Ru at the coincidence interface of Ir(111) with O-terminated α-quartz SiO2(0001), most stable site, one solute atom per 0.83 nm², matched at 13:4 surface cells, rotated by 13.9°, SiO2 strained by -0.4% and -0.4% | DFT (r2SCAN) (remark: an idealized interface, with no sites tried inside the SiO2; the partner has distorted) | r_min(Ru–O) measured from the solute 2.09 Å | r_min(Ru–Ir) measured from the solute 2.64 Å | net Bader charge of the Ru solute 0.72 e | volume of the Voronoi polyhedron around the Ru solute 13.5 Å3